## Al₂ScZr₂ (P4/mbm)
DFT (r2SCAN) results
E_f: -0.41 eV per atom